Computed values

crystal & space group & case & theory & remark & substitutional energy [eV] \\
\hline
Zn3HgS3Te & P3m1 & selenium incorporated on the sulfur sublattice (next to 3 Hg and 1 Zn), 1 in 12 & PBEsol & - & 0.22 \\
Sn3Y2La3 & P63/mcm & cadmium incorporated on the tin sublattice, 1 in 12 & HSE06 & doubtful: it includes the strain energy of another functional's geometry & 1.89 \\
Mo2P3 & P-6m2 & selenium incorporated on the phosphorus sublattice (6-fold site), 1 in 21 & r²SCAN-L & doubtful: it includes the strain energy of another functional's geometry & 1.62 \\
Al2Ag4Mg & R-3m & tin incorporated on the magnesium sublattice, 1 in 4 & OFR2 & doubtful: it includes the strain energy of another functional's geometry & 1.39 \\
LiNbO3-type TiZnO3 & - & ruthenium incorporated on the zinc sublattice, 1 in 8 & r2SCAN & - & 2.18 \\
AlIn3Sb4 & R3m & phosphorus incorporated on the antimony sublattice (site 4 of 4), 1 in 16 & MACE-MPA-0 (machine-learned potential) & - & -0.10 \\
VMoSe2Te2 & P3m1 & chromium incorporated on the vanadium sublattice, 1 in 4 & PET-OMat-S (machine-learned potential) & doubtful: it includes the strain energy of another functional's geometry & 0.57 \\
Al2CuYb & C2/m & hafnium incorporated on the ytterbium sublattice (20-fold site), 1 in 9 & N12 & doubtful: it includes the strain energy of another functional's geometry & 1.12 \\
Y4SiGeTe2 & P2/m & Bi substituting for Te (site 1 of 2), 1 in 8 & HSE06 & - & 1.91 \\
Ir2ThGe2 & Cmme & arsenic incorporated on the germanium sublattice (5-fold site), 1 in 12 & PBEsol & - & 0.02 \\
CoPO4 & Pnma & magnesium incorporated on the cobalt sublattice, 1 in 8 & r2SCAN & not the ground state & -3.05 \\
Ba2Mg4Sn3Ge & C222 & Cd substituting for Mg (site 3 of 3), 1 in 12 & r2SCAN & - & 0.21 \\
anticotunnite Mg2Si & - & antimony incorporated on the silicon sublattice, 1 in 16 & PBEsol & - & -0.59 \\
V2TaZrGe2 & P4mm & hafnium incorporated on the zirconium sublattice, 1 in 4 & rev-vdW-DF2 & doubtful: it includes the strain energy of another functional's geometry & 0.13 \\
TaTiGe & I4/mmm & zirconium incorporated on the tantalum sublattice, 1 in 10 & MACE-MPA-0 (machine-learned potential) & - & -0.12 \\
Ta4GaAlC2 & P-6m2 & B substituting for C, 1 in 8 & SOGGA & doubtful: it includes the strain energy of another functional's geometry & 0.18 \\